DFT results

Ru5NbC4 (space group P4/mmm) was studied in r2SCAN, where its formation energy equals 0.75 eV/atom. Within PBEsol, Al3Cu2Rh (space group P-3m1) is found to have a formation energy of -0.53 eV/atom. Within PET-OMat-S (machine-learned potential), Ir6CrRu (space group P4/mmm) (remark: not the ground state) is found to have a formation energy of -0.11 eV/atom. Within PET-OMat-S (machine-learned potential), Au2MgSiSe4 (space group I-42m) is found to have a formation energy of -0.38 eV/atom. Ta8Te3 (space group R-3m) was studied in MACE-MPA-0 (machine-learned potential) (remark: doubtful: it includes the strain energy of another functional's geometry), where its formation energy equals 0.27 eV/atom. Within PBEsol, Sn3Cd4S2Te5 (space group Cm) is found to have a formation energy of -0.31 eV/atom. MnZrSb (space group P4/nmm) was studied in N12, where its formation energy equals -0.54 eV/atom. C16H11IS (space group P1) was studied in r2SCAN-L (remark: doubtful: it includes the strain energy of another functional's geometry), where its formation energy equals -0.04 eV/atom. Within HSE06, ordered In0.5Al0.5S (space group C2/m) (remark: doubtful: it includes the strain energy of another functional's geometry) is found to have a formation energy of -0.90 eV/atom. TiP2O6F2 (space group P-3m1) was studied in SevenNet-0+D3(BJ) (machine-learned potential), where its formation energy equals -2.61 eV/atom. Within HSE06, TiSn2S3Se3 (space group R3) (remark: doubtful: it includes the strain energy of another functional's geometry) is found to have a formation energy of -0.65 eV/atom. Within LDA, OsAc2LiSe6 (space group Fm-3m) is found to have a formation energy of -1.03 eV/atom. Within WC, CuNi2Ti3 (space group P-3m1) (remark: doubtful: it includes the strain energy of another functional's geometry) is found to have a formation energy of -0.28 eV/atom. Al3Ni3Si (space group R-3m) was studied in r2SCAN, where its formation energy equals -0.51 eV/atom. Within r2SCAN, Ca3N2 (space group P63/mmc) is found to have a formation energy of -0.89 eV/atom. In the lab, Ca3N2 (Ia-3) shows a formation enthalpy of -431 kJ/mol (298 K). PdRhTi6 (space group Pm-3) was studied in r2SCAN, where its formation energy equals -0.39 eV/atom. ordered LaAs0.8P0.2 (space group I4/mmm) was studied in SCAN+rVV10, where its formation energy equals -1.77 eV/atom. Within PET-OMat-S (machine-learned potential), Ni2MgSi3 (space group I4/mmm) is found to have a formation energy of -0.32 eV/atom. Within optB86b-vdW, CoNb5Si2 (space group P-4m2) is found to have a formation energy of -0.34 eV/atom. AlCo6Mg5 (space group Immm) was studied in r2SCAN+rVV10, where its formation energy equals 0.17 eV/atom. Cu2FeMgN (space group P4/mmm) was studied in PBEsol, where its formation energy equals 0.06 eV/atom. Within r2SCAN, Ga6InSb4As3 (space group R3m) is found to have a formation energy of -0.27 eV/atom. Within HSE06, Pd4In (space group Imma) (remark: doubtful: it includes the strain energy of another functional's geometry) is found to have a formation energy of -0.46 eV/atom. Within r2SCAN, RhFe4Ti5 (space group P4/mmm) (remark: doubtful) is found to have a formation energy of -0.37 eV/atom. Al6Co5 (space group Immm) was studied in HSE06, where its formation energy equals -0.39 eV/atom. Within r2SCAN, PtIrCo6 (space group P4/mmm) is found to have a formation energy of -0.05 eV/atom. ZrNbSTe3 (space group P3m1) was studied in rev-vdW-DF2, where its formation energy equals -0.86 eV/atom. Within LDA, ordered Zr2Te2.5S0.5 (space group C2/m) (remark: doubtful: it includes the strain energy of another functional's geometry) is found to have a formation energy of -1.12 eV/atom. ordered Sr0.5Ca0.5F2 (space group Cmcm) was studied in SOGGA (remark: doubtful: it includes the strain energy of another functional's geometry), where its formation energy equals -3.75 eV/atom. PbRbCl3 (space group R-3) was studied in PET-OMat-S (machine-learned potential), where its formation energy equals -1.68 eV/atom. Within HSE06, B7N2P2As3 (space group Cm) is found to have a formation energy of -0.11 eV/atom. Sr2SiCN4 (space group C2/m) was studied in PBEsol, where its formation energy equals -0.70 eV/atom.